With DFT (r2SCAN), we obtain for Ga on Al's site next to a vacancy of Al in wurtzite AlN [P63mc] (net spin 1 μB at charge -2 and 0 μB at charge -3, in a metastable form at charge -2) (remark: such energies were too low in their lab check) a vertical emission energy if radiative (electron capture at charge -2) of 1.86 eV, a vertical photoionization energy (electron release from charge -3) of 3.03 eV, a vertical emission energy if radiative (hole capture at charge -3) of 1.88 eV and a vertical photoionization energy (hole release from charge -2) of 3.05 eV.
Calculations on As on Zr's site in monoclinic ZrO2 [P21/c] (net spin 0 μB at charge +1 and 1 μB at charge 0) with hybrid DFT (HSE06) (remark: one charge is never the lowest (negative U); the host also self-traps holes; such energies were too low in their lab check) yield a vertical emission energy if radiative (hole capture at charge 0) of 0.81 eV and a vertical photoionization energy (hole release from charge +1) of 4.90 eV.
With hybrid DFT (HSE06), we obtain for a S–vacancy defect pair (SO–VO) in baddeleyite-type HfO2 (on the O site with 3 Hf neighbours at a mean 2.08 Å and the O site with 3 Hf neighbours at a mean 2.08 Å, net spin 0 μB at charge 0 and 1 μB at charge -1, in a metastable form at charge 0) (remark: one charge is never the lowest (negative U); the host also self-traps holes; such energies were too low in their lab check) a vertical emission energy if radiative (hole capture at charge -1) of 4.48 eV.
Calculations on a Bi–Bi defect pair (BiSi–BiSi) in Si (net spin 0 μB at charge +2 and 1 μB at charge +1) with hybrid DFT (HSE06) (remark: one charge is never the lowest (negative U); the pair isn't bound at some charges; depends on the cell's size; such energies were too low in their lab check) yield a vertical emission energy if radiative (electron capture at charge +2) of 0.32 eV, a vertical photoionization energy (electron release from charge +1) of 0.34 eV, a vertical emission energy if radiative (hole capture at charge +1) of 0.79 eV and a vertical photoionization energy (hole release from charge +2) of 0.82 eV.
Calculations on a C–N defect pair (CGe–NGe) in Ge (net spin 0 μB at charge -1 and 1 μB at charge -2, in a metastable form at charge -1) with hybrid DFT (HSE06) (remark: it has rearranged away from the named sites; one charge is never the lowest (negative U); depends on the cell's size; such energies were too low in their lab check) yield a vertical emission energy if radiative (electron capture at charge -1) of 0.27 eV, a vertical photoionization energy (electron release from charge -2) of 0.45 eV, a vertical emission energy if radiative (hole capture at charge -2) of 0.34 eV and a vertical photoionization energy (hole release from charge -1) of 0.52 eV.
Calculations on Mn on the Al site (MnAl) in alpha-Al2O3 (net spin 3 μB at charge +1 and 4 μB at charge 0) with DD-r2SCAN (remark: such values missed their lab check) yield a vertical emission energy if radiative (electron capture at charge +1) of 5.30 eV, a vertical photoionization energy (electron release from charge 0) of 8.38 eV, a vertical emission energy if radiative (hole capture at charge 0) of 1.77 eV and a vertical photoionization energy (hole release from charge +1) of 4.85 eV.
With DFT (r2SCAN), we obtain for Al on the Y site (AlY) in bixbyite Y2O3 (on the Y site with 6 O neighbours at a mean 2.28 Å, net spin 0 μB at charge 0 and 1 μB at charge -1) (remark: the host also self-traps holes; such energies were too low in their lab check) a vertical emission energy if radiative (hole capture at charge -1) of 3.29 eV.
With DFT (r2SCAN), we obtain for Zn on Ti's site in anatase TiO2 [I41/amd] (net spin 2 μB at charge +2 and 1 μB at charge +1) (remark: the same atoms are lower as another defect; one charge would lose its carrier to a band; such energies were too low in their lab check) a vertical emission energy if radiative (electron capture at charge +2) of 1.55 eV.
With HISS, we obtain for a Mg–vacancy defect pair (MgSi–VO) in quartz (SiO2) [P3221] (net spin 0 μB at charge 0 and 1 μB at charge -1, in a metastable form at charge 0) (remark: it has rearranged away from the named sites; such values missed their lab check) a vertical emission energy if radiative (electron capture at charge 0) of 0.92 eV, a vertical photoionization energy (electron release from charge -1) of 6.62 eV, a vertical emission energy if radiative (hole capture at charge -1) of 2.36 eV and a vertical photoionization energy (hole release from charge 0) of 8.06 eV.
With HISS, we obtain for a substitutional Cd impurity (CdC) in cubic diamond (C) (net spin 3 μB at charge +1 and 2 μB at charge 0) (remark: such values missed their lab check) a vertical emission energy if radiative (electron capture at charge +1) of 3.95 eV, a vertical photoionization energy (electron release from charge 0) of 4.23 eV, a vertical emission energy if radiative (hole capture at charge 0) of 1.79 eV and a vertical photoionization energy (hole release from charge +1) of 2.07 eV.
Calculations on a C–C defect pair (CSi–CSi) in β-Si3N4 (net spin 1 μB at charge -1 and 0 μB at charge -2, in a metastable form at charge -2) with DD-r2SCAN (remark: one charge is never the lowest (negative U); such values missed their lab check) yield a vertical emission energy if radiative (electron capture at charge -1) of 0.85 eV, a vertical photoionization energy (electron release from charge -2) of 2.86 eV, a vertical emission energy if radiative (hole capture at charge -2) of 4.09 eV and a vertical photoionization energy (hole release from charge -1) of 6.10 eV.
Calculations on Co on the Ga site (CoGa) in monoclinic Ga2O3 (on the Ga site with 6 O neighbours at a mean 2.00 Å, net spin 1 μB at charge +1 and 0 μB at charge 0) with DD-r2SCAN (remark: the spin is unsure; a lower electronic state was found; the host also self-traps holes; such values missed their lab check) yield a vertical emission energy if radiative (hole capture at charge 0) of 0.71 eV and a vertical photoionization energy (hole release from charge +1) of 2.13 eV.
With HISS, we obtain for Mo on Ga's site in zinc-blende GaAs [F-43m] (net spin 2 μB at charge +1 and 1 μB at charge 0) (remark: the spin is unsure; such values missed their lab check) a vertical emission energy if radiative (electron capture at charge +1) of 0.73 eV, a vertical photoionization energy (electron release from charge 0) of 0.88 eV, a vertical emission energy if radiative (hole capture at charge 0) of 0.83 eV and a vertical photoionization energy (hole release from charge +1) of 0.99 eV.
With hybrid DFT (HSE06), we obtain for Mn on the B site (MnB) in c-BN (net spin 4 μB at charge 0 and 5 μB at charge -1) (remark: such energies were too low in their lab check) a vertical emission energy if radiative (electron capture at charge 0) of 2.33 eV, a vertical photoionization energy (electron release from charge -1) of 3.47 eV, a vertical emission energy if radiative (hole capture at charge -1) of 2.32 eV and a vertical photoionization energy (hole release from charge 0) of 3.46 eV.
With DD-r2SCAN, we obtain for Os on the Sn site (OsSn) in tetragonal rutile SnO2 (net spin 3 μB at charge +1 and 2 μB at charge 0) (remark: such values missed their lab check) a vertical emission energy if radiative (electron capture at charge +1) of 0.56 eV, a vertical photoionization energy (electron release from charge 0) of 2.03 eV, a vertical emission energy if radiative (hole capture at charge 0) of 1.96 eV and a vertical photoionization energy (hole release from charge +1) of 3.43 eV.
With DFT (r2SCAN), we obtain for an Al–Si defect pair (AlSi–SiC) in 4H-SiC [P63mc] (on the quasi-cubic site of C and the quasi-cubic site of Si, net spin 0 μB at charge +1 and 1 μB at charge 0) (remark: such energies were too low in their lab check) a vertical emission energy if radiative (electron capture at charge +1) of 1.79 eV, a vertical photoionization energy (electron release from charge 0) of 2.59 eV and a vertical photoionization energy (hole release from charge +1) of 0.81 eV.
With DFT (r2SCAN), we obtain for a Sc–H defect pair (Sc_{Hf}–H_{i}) in ordered Hf0.5Zr0.5O2 [Pc] (net spin 1 μB at charge +1 and 0 μB at charge 0, in a metastable form at charge +1) (remark: one charge would lose its carrier to a band; such energies were too low in their lab check) a vertical emission energy if radiative (electron capture at charge +1) of 3.66 eV.
Calculations on Cr on the Ga site (CrGa) in GaSb (net spin 3 μB at charge 0 and 4 μB at charge -1) with DFT (r2SCAN) (remark: may be a broken-symmetry spin state; such energies were too low in their lab check) yield a vertical emission energy if radiative (electron capture at charge 0) of 0.07 eV, a vertical photoionization energy (electron release from charge -1) of 0.20 eV, a vertical emission energy if radiative (hole capture at charge -1) of 0.22 eV and a vertical photoionization energy (hole release from charge 0) of 0.35 eV.